First-principles data

When CrNbO3 (R-3c, #167) is calculated with DFT-PBEsol, the refractive index at a wavelength of 589 nm is 1.310, the refractive index at a wavelength of 193 nm is 2.022 and the absorption index k at 193 nm is 1.341.
We ran TM on Pd5PbSb (P4/mmm, #123) (remark: doubtful) and found that its refractive index at a wavelength of 589 nm is 2.307.
When ordered Nb0.8Ta0.2W (P4/mmm, #123) is calculated with DFT-PBEsol (remark: doubtful: two programs disagree under PBEsol), the refractive index at a wavelength of 589 nm is 3.034 and the absorption index k at 589 nm is 3.312.
In the lab, unstrained Nb (Im-3m) shows a refractive index of 2.27 (at 633 nm). When bcc niobium ((110)-plane biaxial strain: +1.6%, cell clamped out of plane) is calculated with DFT-r2SCAN (remark: doubtful: two programs disagree under PBEsol), the refractive index at a wavelength of 589 nm is 3.030.
When Zr2AuIn3 (R-3m) is calculated with MS2 (remark: doubtful), the refractive index at a wavelength of 589 nm is 3.411.
When ZrTaNb (P3m1) is calculated with DFT-r2SCAN (remark: doubtful: two programs disagree under PBEsol), the refractive index at a wavelength of 589 nm is 2.018.
We ran DFT-PBEsol on Rb2Ga2PbSn (P4mm, #99) and found that its refractive index at a wavelength of 589 nm is 2.966, its refractive index at a wavelength of 193 nm is 0.405 and its absorption index k at 193 nm is 1.538.
When Mn6BSi2 (P-62m, #189) (without spin polarization) is calculated with DFT-PBEsol, the refractive index at a wavelength of 589 nm is 2.886, the refractive index at a wavelength of 193 nm is 1.927 and the absorption index k at 193 nm is 1.994.
When Ti2Ru2In (P4/mbm) (on the lattice of Ti2Ni2In) is calculated with DFT-r2SCAN (remark: doubtful: two programs disagree under PBEsol), the refractive index at a wavelength of 589 nm is 3.191 and the absorption index k at 193 nm is 2.591.
When Ba3In2O6 (I4/mmm, #139) is calculated with vdW-DF2, the refractive index at a wavelength of 589 nm is 2.282, the absorption index k at 589 nm is 0.236, the refractive index at a wavelength of 193 nm is 1.845 and the absorption index k at 193 nm is 1.000.
We ran DFT (LDA) on Pd4Au5 (C2/m, #12) (remark: doubtful) and found that its refractive index at a wavelength of 589 nm is 2.239 and its absorption index k at 589 nm is 3.788.
We ran DFT-PBEsol on NiNbO3 (R-3c, #167) and found that its refractive index at a wavelength of 589 nm is 2.207 and its refractive index at a wavelength of 193 nm is 1.765.
When Cs2GeClBr3 (Immm, #71) is calculated with DFT-r2SCAN, the refractive index at a wavelength of 589 nm is 2.214 and the refractive index at a wavelength of 193 nm is 1.561.
We ran DFT-PBEsol on NbIr (P4/mmm, #123) (under uniaxial strain of -1% in the [001] direction) (remark: doubtful: two programs disagree under PBEsol) and found that its refractive index at a wavelength of 589 nm is 4.388 and its absorption index k at 589 nm is 3.213.
When TaCrIr6 (P4/mmm, #123) is calculated with revTPSS (remark: doubtful), the refractive index at a wavelength of 589 nm is 4.602.
When HfS2 (P-3m1) is measured, the refractive index is 2.49. We ran evGW@r2SCAN on HfS2 (hafnium disulfide) (P-6m2, #187) (remark: doubtful) and found that its refractive index at a wavelength of 589 nm is 3.041 and its absorption index k at 589 nm is 0.047.
We ran r2SCAN+D3(BJ) on HfZrI4Cl2 (C2) (+2% biaxial strain in the (001) plane) and found that its refractive index at a wavelength of 589 nm is 2.106, its absorption index k at 589 nm is 0.054, its refractive index at a wavelength of 193 nm is 2.094 and its absorption index k at 193 nm is 0.880.
We ran DFT-PBEsol on TiIr (Pm-3m) (at 8 GPa) (remark: doubtful: two programs disagree under PBEsol) and found that its refractive index at a wavelength of 589 nm is 3.349 and its absorption index k at 193 nm is 2.406.
We ran DFT-PBEsol on α-CV2 and found that its refractive index at a wavelength of 589 nm is 3.625, its refractive index at a wavelength of 193 nm is 1.830 and its absorption index k at 193 nm is 2.946.
When V3Mo5 (P4/mmm) is calculated with DFT-r2SCAN (remark: doubtful: two programs disagree under PBEsol), the refractive index at a wavelength of 589 nm is 3.911, the absorption index k at 589 nm is 3.762 and the absorption index k at 193 nm is 2.973.
When Ba2Sc2Sn2O (I4/mmm, #139) is calculated with OFR2 (remark: doubtful), the refractive index at a wavelength of 589 nm is 3.036.
When Hf2CN (C2/m) (at 4.5 GPa) is calculated with DFT-r2SCAN, the refractive index at a wavelength of 589 nm is 0.934 and the refractive index at a wavelength of 193 nm is 2.537.
We ran DFT-HSE06 on Ti4Co3IrSb4 (P-43m, #215) (remark: doubtful: two programs disagree under PBEsol) and found that its refractive index at a wavelength of 589 nm is 4.699 and its absorption index k at 589 nm is 0.078.
We ran SCAN on Pb3HgTe4 (P4/mmm, #123) (pressurized to 4 GPa) (remark: doubtful) and found that its refractive index at a wavelength of 589 nm is 4.154 and its absorption index k at 589 nm is 4.611.